First-principles data

* orthorhombic Ga(CO₃)F (C222₁): r²SCAN+rVV10 density 4.34 g/cm³, energy above competing phases 56 meV/atom, cohesive energy 5.25 eV/atom
* monoclinic ScAs₃Se₆ (C2/c): r2SCAN density 4.52 g/cm³, energy above competing phases 6 meV/atom, cohesive energy 3.37 eV/atom
* monoclinic CuNiRu₂O₆ (Pc): r²SCAN+U density 6.78 g/cm³, energy above competing phases 70 meV/atom, states at Fermi level 0.32 per eV per atom
* monoclinic Zn₇Be₇Se₁₀S₄ (Cc): r2SCAN density 4.52 g/cm³, energy above competing phases 40 meV/atom, cohesive energy 3.58 eV/atom
* rhombohedral Bi₂IrTe₅ (R-3m): r²SCAN+rVV10 density 8.61 g/cm³, energy above competing phases 70 meV/atom, cohesive energy 3.38 eV/atom, states at Fermi level 0.23 per eV per atom
* monoclinic Cu₂NiWO₅ (P2₁/m): r²SCAN+U density 6.13 g/cm³, energy above competing phases 147 meV/atom
* rock-salt ZrN (Fm-3m): r2SCAN density 7.25 g/cm³, cohesive energy 7.17 eV/atom, states at Fermi level 0.33 per eV per atom; vs expt.: density = 7.32 g/cm³ (theoretical density), cohesive energy = 7.25 eV per atom (NaCl type)
* tetragonal Ba₃Mn₂Sc₂Si₂O₅ (I4/mmm): r2SCAN density 4.95 g/cm³, energy above competing phases 32 meV/atom, cohesive energy 5.49 eV/atom, states at Fermi level 0.24 per eV per atom
* LaMg2MnGaP4 (P21/m): r²SCAN+rVV10 density 4.07 g/cm³, energy above competing phases 94 meV/atom, cohesive energy 4.01 eV/atom
* monoclinic LiCuIn₂Te₄ (Pc): r²SCAN+rVV10 density 5.40 g/cm³, energy above competing phases 11 meV/atom, cohesive energy 3.16 eV/atom
* monoclinic Ag₂InSbO₆ (Pc): r²SCAN+rVV10 density 7.13 g/cm³, energy above competing phases 42 meV/atom, cohesive energy 4.00 eV/atom
* tetragonal LaFeGa₂Al₄ (P4/mmm): PBEsol density 5.14 g/cm³, energy above competing phases 59 meV/atom, states at Fermi level 0.48 per eV per atom
* monoclinic Ca₄SnO₅ (P2₁/m): r2SCAN density 3.94 g/cm³, energy above competing phases 69 meV/atom, states at Fermi level 0.03 per eV per atom
* monoclinic Gd₂VO₅ (P2₁/c): r²SCAN+U density 6.58 g/cm³, energy above competing phases 44 meV/atom
* monoclinic BaSbSeS₂ (P2₁/c): vdW-DF-cx density 4.91 g/cm³, energy above competing phases 31 meV/atom, states at Fermi level 0.28 per eV per atom
* Ca2(C2O4)(O2) (C2/m): r2SCAN density 2.40 g/cm³, energy above competing phases 472 meV/atom, cohesive energy 5.60 eV/atom; vs expt.: CaCO3 (R-3c): cohesive energy = 2849.3 kJ/mol (298.15 K, enthalpy of atomisation at 298 K); CaCO3 (calcite, R-3c): density = 2.71 g/cm³ (298 K)
* orthorhombic CsFe₂P₄ (Fddd): r2SCAN density 4.58 g/cm³, energy above competing phases 334 meV/atom, cohesive energy 3.54 eV/atom, states at Fermi level 0.48 per eV per atom
* tetragonal MnNi₆Be₃Si₂ (P4/nmm): revTPSS density 6.84 g/cm³, states at Fermi level 0.52 per eV per atom
* Gd2Zn2O5 (C2221): r2SCAN density 6.74 g/cm³, energy above competing phases 156 meV/atom, cohesive energy 5.44 eV/atom
* Ag3ScO3 (P21/m): r2SCAN density 6.92 g/cm³, energy above competing phases 50 meV/atom, cohesive energy 4.46 eV/atom
* rhombohedral TiTaFe₆ (R-3m): r2SCAN density 8.90 g/cm³, energy above competing phases 88 meV/atom, cohesive energy 5.10 eV/atom, states at Fermi level 0.61 per eV per atom
* Bi (I41/amd), no spin: r²SCAN+rVV10 density 10.53 g/cm³, cohesive energy 2.46 eV/atom, states at Fermi level 0.522 per eV per atom; vs expt.: Bi (R-3m): cohesive energy = 2.17 eV per atom (heat of sublimation); Bi (phase not stated): density = 9.8 g/cm³ (solid phase)
* Nb5Co4Ge (C2/m): r2SCAN density 8.87 g/cm³, energy above competing phases 88 meV/atom, cohesive energy 5.65 eV/atom, states at Fermi level 0.66 per eV per atom
* CaGeO3 perovskite (Pnma): r2SCAN density 5.15 g/cm³, energy above competing phases 65 meV/atom, cohesive energy 5.37 eV/atom; vs expt.: density = 5.17 g/cm³ (perovskite)
* triclinic BaRuI₆ (P-1): r2SCAN density 5.39 g/cm³, energy above competing phases 95 meV/atom, cohesive energy 2.75 eV/atom, states at Fermi level 0.28 per eV per atom
* triclinic BaNi₂Cl₆ (P-1): r²SCAN+U density 3.22 g/cm³, energy above competing phases 44 meV/atom
* orthorhombic Mg₃Co₄Ge₃ (Cmcm): r2SCAN density 5.89 g/cm³, energy above competing phases 12 meV/atom, cohesive energy 3.75 eV/atom, states at Fermi level 0.46 per eV per atom
* orthorhombic Li₂AsF (Cmcm), no spin: r²SCAN+rVV10 density 2.45 g/cm³, cohesive energy 3.34 eV/atom
* rhombohedral GaAl₃O₆ (R3), no spin: r2SCAN density 4.67 g/cm³, cohesive energy 6.06 eV/atom
* tetragonal InSnSb (I-4m2): r²SCAN+rVV10 density 5.58 g/cm³, energy above competing phases 123 meV/atom, cohesive energy 2.98 eV/atom, states at Fermi level 0.14 per eV per atom
* orthorhombic BaCaGe (Pnma): r2SCAN density 4.16 g/cm³, energy above competing phases -36 meV/atom, cohesive energy 3.39 eV/atom
* orthorhombic SrLa₂MnO₆ (Cmcm): r²SCAN+U density 5.78 g/cm³, energy above competing phases 50 meV/atom